amorphous In-Ga-Zn-O (In:Ga:Zn = 3:1:1), O atom (bonded to 2 In and 2 Zn; 3.19 Å from the defect) at interstitial H (charge -1; as H on metal; nearest metals Zn at 1.6 Å, Ga at 1.8 Å, In at 3.1 Å, In at 3.3 Å and In at 3.3 Å) | LAK on r2SCAN geometries (remark: such values missed their lab check; a learned potential made the glass; usually not the lowest form at this charge; the sign means little, as η is near 1) | quadrupole coupling C_Q of ¹⁷O: 2.94 MHz
a-In-Ga-O (cation ratio In:Ga = 1:1), O atom (bonded to 2 In and 1 Ga; 3.91 Å from the defect) at interstitial H (charge -1; as a hydroxyl; nearest metals In at 2.4 Å, Ga at 2.6 Å, In at 2.8 Å, Ga at 3.1 Å and Ga at 3.3 Å) | DFT-r2SCAN (remark: such values missed their lab check; a learned potential made the glass; metals trap two of the electrons, and in HSE06 such forms are almost never as stable as charge +1) | quadrupole coupling C_Q of ¹⁷O: 5.65 MHz | field-gradient asymmetry η: 0.34
a-In-Zn-O (cation ratio In:Zn = 1:3), O atom (bonded to 4 Zn; 2.99 Å from the defect) at interstitial H (charge -1; as H on metal; nearest metals Zn at 1.6 Å, In at 1.9 Å, Zn at 2.7 Å, Zn at 3.0 Å and Zn at 3.1 Å) | DFT-r2SCAN (remark: such values missed their lab check; a learned potential made the glass; usually not the lowest form at this charge; the sign means little, as η is near 1) | quadrupole coupling C_Q of ¹⁷O: -2.16 MHz | field-gradient asymmetry η: 0.91
a-In-Ga-O (cation ratio In:Ga = 1:2), O atom (bonded to 1 In and 2 Ga at 1.81 to 2.28 Å) (the lower in coupling of 2 such), pristine, quenched model 8 | LAK on r2SCAN geometries (remark: such values missed their lab check; a learned potential made the glass) | quadrupole coupling C_Q of ¹⁷O: 4.31 MHz
a-Ga-Zn-O (cation ratio Ga:Zn = 1:1), O atom (bonded to 3 Ga; 2.96 Å from the defect) at an O vacancy with one H 3.9 Å away (charge -1; as H on metal; the missing O was bonded to 3 Ga; the metals nearest to the vacant site are Ga at 1.3 Å, Ga at 1.5 Å, Zn at 1.8 Å, Zn at 3.2 Å and Zn at 3.3 Å) | LAK on r2SCAN geometries (remark: such values missed their lab check; a learned potential made the glass; metals trap two of the electrons) | quadrupole coupling C_Q of ¹⁷O: 4.72 MHz
amorphous In-Zn oxide (In:Zn = 1:1), O atom (bonded to 1 In and 3 Zn; 3.97 Å from the defect) at interstitial H (charge -1; as H on metal; nearest metals Zn at 1.6 Å, In at 1.9 Å, Zn at 2.2 Å, In at 3.2 Å and In at 3.2 Å) | LAK on r2SCAN geometries (remark: such values missed their lab check; a learned potential made the glass; usually not the lowest form at this charge; the sign means little, as η is near 1) | quadrupole coupling C_Q of ¹⁷O: 1.72 MHz
amorphous In-Ga oxide (In:Ga = 1:5), O atom (bonded to 3 Ga; 2.59 Å from the defect) at an O vacancy holding one H (charge -1; as H on metal; the missing O was bonded to 3 Ga; nearest metals Ga at 1.4 Å, Ga at 1.9 Å, Ga at 2.0 Å, Ga at 3.2 Å and Ga at 3.5 Å) | DFT-r2SCAN (remark: such values missed their lab check; a learned potential made the glass; metals trap two of the electrons, and in HSE06 such forms are almost never as stable as charge +1) | quadrupole coupling C_Q of ¹⁷O: 6.26 MHz | field-gradient asymmetry η: 0.25
amorphous In-Ga-Zn oxide (In:Ga:Zn = 2:3:1), O atom (bonded to 1 In, 2 Ga and 1 Zn at 1.91 to 2.42 Å), defect-free, quenched sample 4 | r2SCAN with semicore states (remark: such values missed their lab check; a learned potential made the glass) | quadrupole coupling C_Q of ¹⁷O: 2.80 MHz
amorphous Ga-Zn oxide (Ga:Zn = 1:5), O atom (bonded to 4 Zn; 3.96 Å from the defect) at an O vacancy (charge 0; the missing O was bonded to 1 Ga and 3 Zn; nearest metals Ga at 1.5 Å, Zn at 1.6 Å, Zn at 2.7 Å, Zn at 2.8 Å and Zn at 3.1 Å) | LAK on r2SCAN geometries (remark: such values missed their lab check; a learned potential made the glass) | quadrupole coupling C_Q of ¹⁷O: 2.37 MHz
amorphous In-Ga-Zn-O (In:Ga:Zn = 1:3:2), O atom (bonded to 2 Ga and 1 Zn; 3.21 Å from the defect) at an O vacancy holding one H (charge -1; as H on metal; the missing O was bonded to 2 Ga and 1 Zn; nearest metals Ga at 1.5 Å, Ga at 1.7 Å, Zn at 2.3 Å, Ga at 3.2 Å and Ga at 3.3 Å) | HSE06 on r2SCAN geometries (remark: such values missed their lab check; a learned potential made the glass; metals trap two of the electrons, and in HSE06 such forms are almost never as stable as charge +1) | quadrupole coupling C_Q of ¹⁷O: 4.78 MHz
amorphous In-Ga-Zn-O (In:Ga:Zn = 1:4:1), O atom (bonded to 3 Ga; 2.52 Å from the defect) at an O vacancy holding one H (charge -1; as H on metal; the missing O was bonded to 1 In, 1 Ga and 1 Zn; nearest metals Zn at 2.2 Å, Ga at 2.2 Å, In at 2.5 Å, Ga at 2.8 Å and Zn at 3.1 Å) | DFT-r2SCAN (remark: such values missed their lab check; a learned potential made the glass; it may ionize in a larger cell; metals trap two of the electrons, and in HSE06 such forms are almost never as stable as charge +1) | quadrupole coupling C_Q of ¹⁷O: 4.65 MHz | field-gradient asymmetry η: 0.69
amorphous In-Ga-Zn-O (In:Ga:Zn = 3:2:1), O atom (neighbours Ga at 1.81 Å (which has 4 O), In at 2.15 Å (6 O), In at 2.17 Å (4 O); 2.85 Å from the defect) at an O vacancy holding one H (charge -1; as H on metal; the missing O was bonded to 2 In, 1 Ga and 1 Zn; nearest metals Ga at 2.1 Å, In at 2.1 Å, Zn at 2.5 Å, In at 2.5 Å and In at 3.6 Å) | DFT-r2SCAN (remark: such values missed their lab check; a learned potential made the glass; metals trap two of the electrons, and in HSE06 such forms are almost never as stable as charge +1; includes a lasting rearrangement of the glass) | quadrupole coupling C_Q of ¹⁷O: 4.93 MHz | field-gradient asymmetry η: 0.32
amorphous Ga-Zn oxide (Ga:Zn = 5:1), O atom (bonded to 2 Ga; 3.69 Å from the defect) at an O vacancy holding one H (charge +1; as H on metal; the missing O was bonded to 3 Ga; nearest metals Ga at 1.8 Å, Ga at 2.3 Å, Ga at 3.1 Å, Zn at 3.1 Å and Ga at 3.5 Å) | DFT-r2SCAN (remark: such values missed their lab check; a learned potential made the glass) | quadrupole coupling C_Q of ¹⁷O: -5.37 MHz | field-gradient asymmetry η: 0.71
low-density a-InGaZnO4 model with ρ = 5.53 g·cm⁻³, O atom (bonded to 3 In and 1 Zn; 2.70 Å from the defect) at an O vacancy with one H 2.5 Å away (charge -1; as H on metal; the missing O was bonded to 4 In; the metals nearest to the vacant site are In at 1.9 Å, In at 2.0 Å, In at 2.5 Å, In at 2.7 Å and Ga at 3.6 Å) | LAK on r2SCAN geometries (remark: such values missed their lab check; a learned potential made the glass; metals trap two of the electrons, and in HSE06 such forms are almost never as stable as charge +1; includes a lasting rearrangement of the glass) | quadrupole coupling C_Q of ¹⁷O: 0.67 MHz
a-In-Zn-O (cation ratio In:Zn = 2:1), O atom (bonded to 2 In and 1 Zn; to 2 In and 2 Zn without the defect; 2.65 Å from the defect) at interstitial H (charge +1; as a hydroxyl; nearest metals Zn at 2.5 Å, In at 2.6 Å, In at 2.7 Å, In at 3.1 Å and Zn at 3.1 Å) | HSE06 on r2SCAN geometries (remark: such values missed their lab check; a learned potential made the glass; includes a lasting rearrangement of the glass) | quadrupole coupling C_Q of ¹⁷O: 6.21 MHz
amorphous In-Ga-Zn-O (In:Ga:Zn = 1:2:1), O atom (bonded to 1 In, 1 Ga and 1 Zn; 4.00 Å from the defect) at interstitial H (charge -1; as H on metal; nearest metals Ga at 1.6 Å, Ga at 1.8 Å, Ga at 2.8 Å, In at 3.0 Å and Ga at 3.2 Å) | DFT-r2SCAN (remark: such values missed their lab check; a learned potential made the glass; usually not the lowest form at this charge) | quadrupole coupling C_Q of ¹⁷O: 5.37 MHz | field-gradient asymmetry η: 0.41